## alpha-Sn (Fd-3m), (110) surface, 11.8 Å film, hydrogen-capped
r²SCAN+SOC results
remark: doubtful: it includes the strain energy of another functional's geometry
surface energy referenced to the bulk and molecular H2: 0.486 J m⁻²

## Ge3Si(100) surface (C2/m), 19.5 Å thick hydrogen-passivated film
r²SCAN+rVV10 results
remark: doubtful: it includes the strain energy of another functional's geometry
surface energy referenced to the bulk and molecular H2: 0.422 J m⁻²

## Sn2GeSi(11-20) surface (R3m), 8.6 Å thick hydrogen-passivated film
GGA-PBEsol results
surface energy referenced to the bulk and molecular H2: 0.372 J m⁻²

## GeSi2(11-20) surface (P3m1), 7.9 Å thick hydrogen-passivated film
PET-OMat-S (machine-learned potential) results
surface energy referenced to the bulk and molecular H2: 0.127 J m⁻²

## diamond-cubic germanium(111) surface (Fd-3m), 16.4 Å thick hydrogen-passivated film
DFT-LDA results
surface energy referenced to the bulk and molecular H2: 0.172 J m⁻²

## 2H-silicon carbide(10-10) surface, 5.3 Å thick hydrogen-passivated film
GGA-PBEsol results
remark: doubtful: it includes the strain energy of another functional's geometry
surface energy referenced to the bulk and molecular H2: 0.000 J m⁻²

## zincblende SiGe(110) surface, 4.0 Å thick hydrogen-passivated film
GGA-PBE results
surface energy referenced to the bulk and molecular H2: 0.213 J m⁻²

## silicon(110) surface (C2/m), 6.5 Å thick hydrogen-passivated film
GGA-PBEsol results
surface energy referenced to the bulk and molecular H2: 0.140 J m⁻²

## SnGe3(10-10) surface (P-3m1), 10.8 Å thick hydrogen-passivated film
PET-OMat-S (machine-learned potential) results
surface energy referenced to the bulk and molecular H2: 0.231 J m⁻²

## GeSi3(11-20) surface (R3m), 9.7 Å thick hydrogen-passivated film
SevenNet-l3i5 (machine-learned potential) results
surface energy referenced to the bulk and molecular H2: 0.217 J m⁻²

## C (Fd-3m), (110) surface, 11.4 Å film, hydrogen-capped
GGA-PBE results
surface energy referenced to the bulk and molecular H2: -0.815 J m⁻²

## SnSiGe2 (P3m1), (11-20) surface, 8.2 Å film, hydrogen-capped
PET-MAD-S 1.6 (machine-learned potential) results
surface energy referenced to the bulk and molecular H2: 0.373 J m⁻²

## SnSi3(100) surface (P2/m), 17.1 Å thick hydrogen-passivated film
SevenNet-l3i5 (machine-learned potential) results
surface energy referenced to the bulk and molecular H2: 0.194 J m⁻²

## SnGeSi(100) surface (Imm2), 8.2 Å thick hydrogen-passivated film
GGA-PBEsol results
surface energy referenced to the bulk and molecular H2: 0.225 J m⁻²

## Si3GeSn2 (Imm2), (100) surface, 8.2 Å film, hydrogen-capped
MACE-MPA-0 (machine-learned potential) results
surface energy referenced to the bulk and molecular H2: 0.188 J m⁻²

## SnSi2Ge3(11-20) surface (P3m1), 6.1 Å thick hydrogen-passivated film
GGA-PBEsol results
remark: doubtful: it includes the strain energy of another functional's geometry
surface energy referenced to the bulk and molecular H2: 0.206 J m⁻²

## SnGe(11-20) surface (P3m1), 8.6 Å thick hydrogen-passivated film
r2SCAN meta-GGA results
surface energy referenced to the bulk and molecular H2: 0.300 J m⁻²

## SnSi2(110) surface (Imma), 5.8 Å thick hydrogen-passivated film
PET-OMAD-S (machine-learned potential) results
surface energy referenced to the bulk and molecular H2: 0.204 J m⁻²

## Sn2SiGe3(010) surface (Cm), 8.5 Å thick hydrogen-passivated film
GGA-PBEsol results
remark: doubtful: it includes the strain energy of another functional's geometry
surface energy referenced to the bulk and molecular H2: 0.357 J m⁻²

## Ge7Si(001) surface (C2/m), 8.0 Å thick hydrogen-passivated film
MACE-MPA-0 (machine-learned potential) results
surface energy referenced to the bulk and molecular H2: 0.315 J m⁻²

## SnGe4Si (Imm2), (010) surface, 8.2 Å film, hydrogen-capped
GGA-PBE results
remark: doubtful: it includes the strain energy of another functional's geometry
surface energy referenced to the bulk and molecular H2: 0.326 J m⁻²

## Si5C (I-4m2), (100) surface, 5.4 Å film, hydrogen-capped
PET-OMAD-S (machine-learned potential) results
surface energy referenced to the bulk and molecular H2: -0.203 J m⁻²